Simulation summary

| Formula | Case | Functional | Remark | Result |
|---|---|---|---|---|
| aqueous conversion of [Hf(H2PO2)(OH)3(H2O)2] (distorted octahedral, singlet, ligand bound by 1 O) to [Hf(H2PO2)(OH)3(H2O)] (trigonal bipyramidal, singlet, ligand bound by 1 O) | balanced by liquid water; ligand, in any protonation state: hypophosphite | ωB97M-V/SMD//B3LYP-D4 with no outer waters | not checked against measurements | standard Gibbs energy change at 25 °C 21.2 kJ/mol |
| bond scission of adsorbed ZnF2 that gives ZnF* and F* on iridium (111) | - | r2SCAN+rVV10//rev-vdW-DF2 | this method puts whole depositions too far uphill | reaction energy (each species adsorbed separately) 0.11 eV |
| anatase TiO2 | fluorine–hydrogen complex (F_O–H_i), charge +2, C1 but nearly Cs symmetry, atom: the defect's F, with 3 Ti and 2 O as neighbours | DFT-r2SCAN | the defect's name may not fit its relaxed structure | on-site force constant (stiffest axis, with all other atoms held) 14.1 eV/Å²; on-site force constant (middle axis, with all other atoms held) 5.59 eV/Å²; on-site force constant (softest axis, with all other atoms held) 2.85 eV/Å² |
| gaseous RhF6 | name: rhodium hexafluoride | ωB97M-V//ωB97X-D3(BJ) | not checked against measurements; probably too low, as the hole spreads too widely; spin-contaminated | vertical ionization energy 14.63 eV |
| Heusler AlHfNi2 | - | DFT-r2SCAN | not checked against measurements | ballistic conductance per area (across the (001) plane) 0.693 ×10¹⁵ S/m²; ballistic conductance per area (across the (110) plane) 0.792 ×10¹⁵ S/m²; ballistic conductance per area (across the (111) plane) 0.856 ×10¹⁵ S/m²; ballistic conductance per area (mean over all planes) 0.793 ×10¹⁵ S/m² |
| the aqueous conversion of [Hf(SO4)2(H2O)4] (dodecahedral, singlet, ligand bound by 4 sulfuryl O) to [Hf(SO4)2(H2O)5] (square antiprismatic, singlet, ligand bound by 3 sulfuryl O) | balanced by liquid water; ligand, in any protonation state: sulfate | ωB97M-V/SMD//B3LYP-D4 with no outer waters | not checked against measurements | standard Gibbs energy change at 25 °C 15.2 kJ/mol |
| Zn,O-codoped wurtzite Al0.67Sc0.33N with 2.08% of the cation sites occupied by Zn and 2.08% of the anion sites by O | stress-free, one quasi-random Al31Sc16ZnN47O cell, single domain | r2SCAN+rVV10 | - | clamped-ion piezoelectric constant e33 -0.50 C/m²; internal-strain part of the piezoelectric constant e33 3.29 C/m²; clamped-ion elastic constant C33 359 GPa |
| reaction Rh(MeCp)(chd)* + H* → Rh(chd)* + MeCpH* on Rh(111) | MeCpH: 1-methylcyclopentadiene, chd: 1,3-cyclohexadiene | optB88-vdW//rev-vdW-DF2 | this method puts whole depositions too far uphill | reaction energy (each species adsorbed separately) -1.62 eV |
| dissociative electron ionisation of an isolated AlBr2I molecule into AlBrI⁺, atomic bromine and 2 outgoing electrons | - | B2GP-PLYP-D3(BJ)//ωB97X-D3(BJ) | not checked against measurements | thermochemical threshold energy at 0 K 11.41 eV |
| fcc Cu(110) under a thin melt-quenched SiC layer | layer of 44 atoms per nm², mean of 2 samples, 108 Å² surface cell | DFT-r2SCAN | a learned potential made the layer | mean Cu-C bond length between added atoms and the substrate 2.23 Å; mean Cu-Si bond length between added atoms and the substrate 2.49 Å |
| the reaction CCH2CH2CH(O)CHC* → CCHCH2CH(O)CHC* + H* on W(110) | - | optB88-vdW//rev-vdW-DF2 | not checked against measurements | reaction energy (each species adsorbed separately) -0.22 eV |
| gas-phase reaction Zr(NHMe)4 → ZrH(NHMe)3 + HN=CH2 | - | transition-state theory on CCSD(T)//ωB97M-V | not checked against measurements; the saddle lies below the separated products | log10 of the high-pressure rate constant in s⁻¹ (200 °C) -6.4; log10 of the high-pressure rate constant in s⁻¹ (300 °C) -3.1; log10 of the high-pressure rate constant in s⁻¹ (400 °C) -0.7 |